orthorhombic ScOF (scandium oxyfluoride) (Fddd) / HSE06 hybrid DFT / computed largest gap near EF: 6.660 eV / computed energy of the lowest unoccupied state relative to the highest occupied state: 6.660 eV
orthorhombic CaO3V / PBEsol+DMFT / largest persistent d-electron local moment in the paramagnet: 0.410 μ_B / largest instantaneous d-shell moment m_inst: 1.573 μ_B
Sc3BiS6 (P21/m), (010) surface, 7.5 Å film / DFT (PBEsol) / conduction band minimum below the vacuum level: 4.3 eV
SrMg2O3 (Immm), (100) surface, 5.0 Å film / DFT (PBEsol) / ionization potential: 4.1 eV
monoclinic NiRh4Zn(100) surface (C2/m), 13.0 Å film / r2SCAN meta-GGA / density of states within about 0.2 eV of the Fermi energy: 1.494 states/eV per atom
hexagonal GdSn6V6 (P6/mmm), Pb-on-Sn substitution (6-fold site), 1 in 18 / DFT (PBEsol) / energy of substitution: 0.9 eV
triclinic F2NbS2 (P-1), ultrathin sheet, 1 layer / DFT-LDA (remark: doubtful: it includes the strain energy of another functional's geometry) / formation energy per atom: -2.0 eV atom⁻¹
trigonal Ag6ClF3Mo2O7 (P3m1), neutral F vacancy defect, 38-atom cell / DFT (PBEsol) (remark: doubtful: the result may have an error that comes from the set-up or the analysis) / mean radial shift ⟨Δr⟩ of the defect's first neighbours (negative if inward): 0.116 angstrom
hexagonal Cu3Ge (copper germanide) (P63/mmc) / MS2 / density of states within about 0.4 eV of the Fermi energy: 0.270 states/eV per atom
GaMnSn, (001)-oriented film, about 12 Å thick, with In for the outermost Sn / HSE06 hybrid DFT (remark: doubtful) / work function φ: 4.4 eV
monoclinic C3Hf4N4Zr3 (Cm), P-on-C substitution (site 2 of 3), 1 in 9 / HSE06 hybrid DFT / energy of substitution: 1.3 eV
hexagonal CuNiTa(11-20) surface (P-6m2), 8.3 Å film / WC / work function φ: 4.6 eV
orthorhombic Al4Ir3Pt (Pmmm) / r2SCAN meta-GGA / V/N: 14 Å³/atom
La7Bi2SbN2 (I4/mmm), neutral La vacancy (site 3 of 3), 24-atom cell / r2SCAN meta-GGA / density of states within about 0.4 eV of the Fermi energy: 0.701 states/eV per atom
cubic Ag2InZr(110) surface (Fm-3m), 9.5 Å film / HISS (remark: doubtful: it includes the strain energy of another functional's geometry) / specific surface energy: 1.3 J m⁻²
rhombohedral LiSbF6 (lithium hexafluoroantimonate) (R-3), Zn-on-Li substitution, 1 in 4 / mTASK (remark: doubtful) / M_tot per cell: 0.491 μ_B / largest atomic spin magnetic moment: 0.066 μ_B
Ca2MnO4 (dicalcium manganate), (010)-oriented film, about 14 Å thick (on the ordered crystal's own axes), with Pb for the outermost Ca / HSE06 hybrid DFT / total magnetic moment per atom: 0.4 μ_B/atom
orthorhombic AlPd5Sc2 (Pbam) / HSE06 hybrid DFT / density of states within about 0.4 eV of the Fermi energy: 0.416 states/eV per atom
Pt2Si3 (P63/mmc), Au substituting for Si (4-fold site), 1 in 18 / DFT (PBEsol) / energy of substitution: 1.0 eV
tetragonal Ni5PdPt4 (P4/mmm) / DFT (PBEsol) (remark: without LO-TO splitting) / highest-frequency Γ mode without LO–TO splitting: 252 1/cm
cubic Fe7GaN2 (Fm-3m), S-on-N substitution, 1 in 8 / HSE06 hybrid DFT / M_tot per cell: 74.3 μ_B / largest atomic spin magnetic moment: 3.188 μ_B
trigonal Ge6Hf5Mo5 (P321), neutral Mo vacancy defect (14-fold site), 32-atom cell / optB88-vdW / density of states within about 0.4 eV of the Fermi energy: 0.663 states/eV per atom
monoclinic Ga3In5Se4Te4 (Cm), neutral In vacancy defect (site 5 of 5), 48-atom cell / HSE06+D3(BJ) / computed largest gap near EF: 0.584 eV / computed energy of the lowest unoccupied state relative to the highest occupied state: 0.000 eV / largest atomic spin magnetic moment: 0.280 μ_B
hexagonal Pt2ScSn (P63/mmc), neutral O at an interstitial site, 32-atom cell / HSE12s / density of states within about 0.4 eV of the Fermi energy: 0.305 states/eV per atom
orthorhombic AgAu2In16Ni5 (I222) / DFT (PBEsol) / density of states within about 0.4 eV of the Fermi energy: 0.444 states/eV per atom / E_mix (ref. Ag3AuIn8 and Ni3AuIn8, both Ibam): 5.096 meV per atom
Y2TaPt9 (P4/mmm), neutral Ta-on-Pt antisite (site 4 of 4), 24-atom cell / r²SCAN+SOC / density of states within about 0.4 eV of the Fermi energy: 0.437 states/eV per atom
orthorhombic Ni5Pt6Si(010) surface (Cmmm), 17.3 Å film / DFT (PBEsol) / specific surface energy: 2.4 J m⁻²
monoclinic In2SeTe (Cm) / HISS / computed smallest valence-to-conduction band gap at the same k-point: 1.899 eV / harmonic average of the effective mass of holes over crystal directions: 0.263 m_0
tetragonal TiZnZr4 (P4/mmm) / MACE-MPA-0 (machine-learned potential) (remark: doubtful: it relaxed to a cell whose proportions differ from the given one's by over 8%) / softest optical mode frequency at q = 0 (negative if unstable): 77.43 1/cm
rhombohedral Al3Co3Ga (R-3m), Zn-on-Ga substitution, 1 in 4 / HISS / density of states within about 0.4 eV of the Fermi energy: 0.272 states/eV per atom / spin polarization near EF: 3.92 % / M_tot per cell: 10.4 μ_B / largest atomic spin magnetic moment: 1.012 μ_B
monoclinic PtS6Te2 (C2/m) / HSE06+D3 / computed energy gap: 1.4 eV
Sc3AlAs4S16 (I-4) / DFT (PBEsol) (remark: doubtful) / relative permittivity εr (electronic contribution, averaged over directions): 6.729 / long-wavelength index of refraction (isotropic average): 2.594